Ru(Me-amd)2(CO)2 adsorbed on Ru(10-15), Me-amd: N,N'-dimethylacetamidinate; r²SCAN+rVV10//rev-vdW-DF2 (remark: the same calculation in rev-vdW-DF2 missed its lab check; some starts fell apart, so it may be short-lived); adsorption energy (negative if bound) -6.44 eV; formation energy (against Ru(s), CH4(g), NH3(g), H2O(g) and H2(g)) 8.48 eV
the aqueous cleavage of the Si-N bond of SiH2(NH2)-NHSiH3 (a cluster model of hydrogen-rich nitride or polysilazane) by HF with H3O⁺, 3 further explicit waters, etchant at 1 mol/L, its parts already together, associative path; DLPNO-CCSD(T)/CBS//B3LYP-D4 plus ωB97M-V/SMD solvation (remark: this method missed its lab check; in ωB97M-V/SMD it lies below a neighboring minimum, so is no barrier from that side); Gibbs energy of the fourth transition state relative to the separated reactants (H transfer, 25 °C) -72.4 kJ/mol
amorphous In-Ga-Zn oxide (In:Ga:Zn = 1:4:1), O atom (neighbours Ga at 1.81 Å (which has 3 O), Ga at 2.09 Å (5 O), In at 2.09 Å (5 O); 3.63 Å from the defect) at interstitial H (charge 0; as a hydroxyl; nearest metals Ga at 2.1 Å, Ga at 2.4 Å, Zn at 2.4 Å, Ga at 2.6 Å and Ga at 3.3 Å); HSE06 on r²SCAN geometries (remark: a learned potential made the glass; it may ionize in a larger cell; this form is never the stable one in HSE06); net s spin on the atom (in its PAW sphere) 0.006 electrons; net p spin on the atom (in its PAW sphere) 0.076 electrons
a-SiO2 with Si-CH3 species at an areal density of 4.1 nm⁻², etch step (*O)2Si(CH3)2 + H2O(g) → (*O)2Si(CH3)(OH) + CH4(g) (H2O replacing CH3), at the Si that starts bonded to O at 1.64, O at 1.65, C at 1.84 and C at 1.85 Å, whose 1.85 Å bond breaks, 1.45 nm² cell; r²SCAN+rVV10 (remark: not checked against measurements; one patch of a glass that a learned potential made; one site of one small amorphous model); adsorption energy before reaction (negative if bound) -0.37 eV; reaction energy (from the separated reactants to the separated products, at the best site found) -1.90 eV
amorphous-phase Ga2O3, O atom (bonded to 3 Ga; 3.33 Å from the defect) at an O vacancy (charge +2; the missing O was bonded to 3 Ga; nearest metals Ga at 2.4 Å, Ga at 2.5 Å, Ga at 2.6 Å, Ga at 3.5 Å and Ga at 3.5 Å); r2SCAN meta-GGA (remark: not checked against measurements; a learned potential made the glass; includes a lasting rearrangement of the glass; without the cell's charged background, about 0.2 eV higher per unit of positive charge; with the core hole its sign may differ); initial-state O 1s binding-energy shift (relative to its element's mean in the defect-free film) 0.03 eV; initial-state O 1s binding-energy shift (relative to the same atom without the defect) 0.01 eV
La-doped wurtzite GaN with La on 16.7% of cation sites, (0001) film at 0% biaxial strain, one quasi-random Ga40La8N48 cell, lowest unconstrained path found for polarization reversal in 48 formula units; r²SCAN+rVV10; volume per cation site (at the transition state) 26.12 Å³; c/a ratio (at the transition state) 1.659; computed band gap (at the transition state) 1.75 eV
amorphous InGaZnO4 of low density (4.75 g/cm³), O atom (neighbours Ga at 1.83 Å (which has 4 O), Zn at 2.00 Å (3 O), In at 2.09 Å (4 O); 2.55 Å from the defect) at interstitial H (charge 0; as H on metal; nearest metals In at 1.8 Å, Ga at 3.0 Å, Ga at 3.6 Å, Zn at 3.6 Å and Zn at 4.3 Å); LAK on r²SCAN geometries (remark: a learned potential made the glass; the structure isn't a minimum in HSE06; this form is never the stable one in HSE06); isotropic ¹⁷O hyperfine coupling -39.0 MHz; principal ¹⁷O hyperfine value (smallest in size) -6.0 MHz; principal ¹⁷O hyperfine value (middle in size) -6.0 MHz; principal ¹⁷O hyperfine value (largest in size) -105 MHz
an O vacancy near the interface of SiO2 on Si0.75Ge0.25(001) strained to Si, 0.9 Å into the Si0.75Ge0.25 from interface 1, total charge 0, reaction: Si-Si + H2 → Si-H + H-Si; RPBE + transition-state theory with a kT/h prefactor (remark: one path at one site in one model; not checked against measurements); log10 of the zero-point-corrected reverse rate per second (at 125 °C) -8.3; log10 of the zero-point-corrected reverse rate per second (at 400 °C) 0.6
P-doped amorphous SiO2 (PSG) with eight Si atoms for every P atom (simulation cell Si32P4O74), reaction P-O + HCl → P-Cl + H-O of one molecule with one P-O bond, at one 1.57 Å bond picked as typical, with the attacked P bonded to 4 O, and the leaving O to 1 P and 1 Si at an angle of 134° to the bond, at the transition state; r²SCAN+rVV10 (remark: the glass is a bond-switching model); distance from the attacked P to the leaving O 2.23 Å; distance from the attacked P to the molecule's Cl 2.27 Å; distance from the molecule's Cl to the transferred H 2.05 Å; distance from the leaving O to the transferred H 0.98 Å
polar orthorhombic (Pca21) ZrO2 with Sn on 25% of the cation sites, stress-free, one quasi-random Zr24Sn8O64 cell, uniform polarization reversal with oxygen crossing the cation planes, through Pbcm; DFT (PBEsol) (remark: the same calculation in r2SCAN+rVV10 missed its lab check; real films switch at far lower fields); intrinsic coercive field from the path's steepest slope (forward) 13.6 MV/cm; intrinsic coercive field from the path's steepest slope (backward) 13.6 MV/cm
acid hydrolysis of the Si–O bond in the SiO2 cluster model SiF3-OSi(OH)2F by aqueous H3O⁺, 3 further explicit waters, etchant at 1 mol/L, associative path; ωB97M-V/SMD//B3LYP-D4 (remark: this method missed its lab check; probably too high, as the hydronium must stay beside the bond); electronic energy of the reactant complex relative to the separated reactants -44.5 kJ/mol; electronic energy of the first transition state relative to the separated reactants (Si-O forms and H transfer) -23.7 kJ/mol; electronic energy of the first intermediate relative to the separated reactants (adduct) -44.7 kJ/mol; electronic energy of the second transition state relative to the separated reactants (2 H transfers) -12.3 kJ/mol; electronic energy of the second intermediate relative to the separated reactants (adduct) -32.6 kJ/mol; electronic energy of the third transition state relative to the separated reactants (H transfer) -8.7 kJ/mol
tungsten (W) (space group Im-3m, cubic), random distribution of interstitial carbon, 3.0 per 100 lattice sites; LDA on PBEsol geometries; density of states at the Fermi level 0.52 states/(eV atom)
anion dissociation (CF3COF⁻ → CF2CFO + F⁻, gas phase), parent molecule: trifluoroacetyl fluoride; ωB97M-V//ωB97X-D3(BJ) (remark: not checked against measurements); dissociation energy at 0 K 2.10 eV
gaseous Si(SiMe3)F, name: fluoro(trimethylsilyl)silicon; ωB97M-V//ωB97X-D3(BJ) (remark: not checked against measurements); adiabatic ionization energy 7.27 eV
wurtzite AlN (space group P63mc), interstitial H next to interstitial N, charge -1, spin 1/2, about Cs symmetry, nucleus: Al with 4 N at 1.78 to 1.89 Å, 3.33 Å from the atom with the most spin; HSE06 hybrid DFT (remark: this charge is never the stable one); quadrupole coupling eQVzz/h of ²⁷Al 7.86 MHz; field-gradient asymmetry η 0.78; net spin on the atom (in its Voronoi cell) 0.004 electrons; net p spin on the atom (in its PAW sphere) 0.002 electrons; net d spin on the atom (in its PAW sphere) 0.002 electrons
zinc blende aluminum phosphide (space group F-43m, cubic), Mo interstitial (Mo_i), in the growth that favours it most, with chemical potentials relative to the elements of -0.32 eV for Mo; r²SCAN with HSE06 band edges (remark: a lower state may be missing; an unsure finite-size correction; not checked against measurements); formation energy with Fermi level at valence band top (charge +3) 1.14 eV